Calculated properties

| formula | space group | case | method | CH4 adsorption energy ΔE_ads in the molecular state from r2SCAN [eV] |
|---|---|---|---|---|
| Ga2Zn3IrNi6 | P1, triclinic | (0 0 1) slab | r2SCAN | -0.06 |
| RhGe | Pnma | (011) surface | r2SCAN | -0.07 |